Calculated properties

| Compound | Case | Theory | Calculated electronic band gap [eV] |
|---|---|---|---|
| barium oxide | (10-10)-oriented film, about 8 Å thick, with Sr for the outermost Ba | HISS+SOC | 3.2 |